aqueous cleavage of the Si-O bond of Si(OH)3-OH by OH⁻, associative attack at 1 molar etchant, with 3 more water molecules included explicitly by PBE0-D3(BJ)/SMD//B3LYP-D4 (remark: this method missed its lab check) => Gibbs energy of the reactant complex relative to the separated reactants (25 °C) -9.0 kJ/mol, Gibbs energy of the first transition state relative to the separated reactants (Si-O forms, 25 °C) 45.2 kJ/mol, Gibbs energy of the intermediate relative to the separated reactants (adduct, 25 °C) 18.8 kJ/mol, Gibbs energy of the second transition state relative to the separated reactants (Si-O breaks, 25 °C) 41.9 kJ/mol, Gibbs energy of the product complex relative to the separated reactants (25 °C) -13.9 kJ/mol
Y,F-codoped polar orthorhombic ZrO2 (Pca2₁) with Y on 12.5% of cation sites and F on 6.25% of anion sites, fully relaxed (zero stress), one Zr28Y4O60F4 SQS realization, single ferroelectric domain, Voigt axes 1 ∥ long lattice vector and 3 ∥ P counted from fluorite by LDA (remark: not checked against measurements) => piezoelectric constant e33 -1.47 C/m², piezoelectric constant e31 -0.87 C/m², piezoelectric constant e32 -1.34 C/m², piezoelectric constant e15 -0.10 C/m², piezoelectric constant e24 0.71 C/m²
formation of one Al adatom and one surface-bound acac ligand from Al(acac) adsorbed on Co(0001), acac: acetylacetonate by harmonic transition-state theory on optB88-vdW//rev-vdW-DF2 (remark: the same calculation in rev-vdW-DF2 missed its lab check on barriers; the barrier may be far too high, as the path may not begin at the reactant's lowest pose) => log10 of the forward rate constant in s⁻¹ (200 °C) -6.8, log10 of the forward rate constant in s⁻¹ (300 °C) -3.7, log10 of the forward rate constant in s⁻¹ (400 °C) -1.5, log10 of the backward rate constant in s⁻¹ (300 °C, per site at unit coverages) 10.2
gaseous W(C6H6)(CO)3, name: (benzene)tricarbonyltungsten by ωB97X-D3(BJ) => shortest W-C distance (center to ligand) 1.996 Å, longest W-C distance (center to ligand) 2.325 Å, smallest C-W-C angle 88 degrees, largest C-W-C angle 89 degrees, C-W-C6H6 angle 126 degrees
dissociation step H2(a) → 2 H(a) over Ru(0001) with a Cp ligand density of 1.3 nm⁻², surface cell area 1.59 nm² by r2SCAN+rVV10//rev-vdW-DF2 (remark: the same calculation in rev-vdW-DF2 missed its lab check on clean surfaces' barriers; the clean surface's cell may differ in width) => energy of the transition state less that on the clean surface, both relative to the gas 0.03 eV
Al3Sc in Pm-3m, free-standing 0.8 nm diameter [100] nanowire, 12 atoms per repeat, as Al9Sc3, in a competing spin state with moments of up to 0.07 μB that sum to 0.22 μB by r²SCAN (remark: not checked against measurements; another spin state competes) => ballistic conductance per cross-sectional area (300 K, current along the wire) 0.508 ×10¹⁵ S/m²
amorphous SiOCN with 11% H (modelled as Si40O40N18C10H14), one He atom, at one cell's bottleneck, in a ring of 9 Si, 1 C, 3 N and 5 O atoms, centred 2.14 Å from the nearest atom of the undisturbed glass, closest contact He to H 2.19 Å by r2SCAN+rVV10 (remark: the glass is a bond-switching model) => length of the hop over the barrier 8.1 Å, largest net move of an atom of the glass in the hop over the barrier 0.0 Å, barrier of that single hop from its shallower side (at coarser settings) 0.31 eV, barrier of that single hop from its deeper side (at coarser settings) 0.33 eV
aqueous Si–O hydrolysis (cluster: SiF3-OSi(OH)2F, model for: SiO2, reagent: H2O, assisting species: H3PO4), associative attack at 1 molar etchant, with 3 more water molecules included explicitly by ωB97M-V/C-PCM//B3LYP-D4 (remark: this method missed its lab check; the change with temperature is unreliable; rough, as its top isn't a saddle) => log10 of the Eyring rate per bond in s⁻¹ (80 °C, 1 mol/L of etchant) 3.4, log10 of the Eyring rate per bond in s⁻¹ (160 °C, 1 mol/L of etchant) 3.1
the gas-phase reaction Sn(iPr-amd)2 + H2O → Sn(OH)(iPr-amd) + HiPr-amd, iPr-amd: N,N'-diisopropylacetamidinato by transition-state theory on ωB97M(2)//ωB97M-V (remark: not checked against measurements; the saddle lies below the separated products; the reactants first form a complex; the barrier from the reactants' complex may be much higher) => log10 of the rate per molecule in s⁻¹ under 100 Pa of the co-reactant (200 °C) 1.6, log10 of the rate per molecule in s⁻¹ under 100 Pa of the co-reactant (300 °C) 1.6, log10 of the rate per molecule in s⁻¹ under 100 Pa of the co-reactant (400 °C) 1.7
RhAl in Pm-3m, free-standing 0.8 nm diameter [110] nanowire, 16 atoms per repeat, as Al8Rh8 by RPBE on rescaled r2SCAN geometries (remark: this method missed its lab check on elements' work functions) => work function 4.15 eV
Si_Se in free-standing monolayer InSe by rev-vdW-DF2 (remark: such values missed their lab check) => transition level above valence band (0/-1) 1.45 eV, transition level below conduction band (0/-1) 0.02 eV, transition level relative to the vacuum level (0/-1) -4.71 eV, transition level above valence band (-1/-2) 2.08 eV, transition level below conduction band (-1/-2) -0.62 eV, transition level relative to the vacuum level (-1/-2) -4.08 eV
amorphous In-Ga-Zn oxide (In:Ga:Zn = 4:1:1), O atom (bonded to 2 In and 1 Ga; 2.68 Å from the defect) at interstitial H (charge -1; as H on metal; nearest metals In at 1.9 Å, In at 2.0 Å, Ga at 2.8 Å, In at 3.0 Å and In at 3.1 Å) by r²SCAN (remark: such values missed their lab check; a learned potential made the glass; usually not the lowest form at this charge) => quadrupole coupling C_Q of ¹⁷O 5.01 MHz, field-gradient asymmetry η 0.64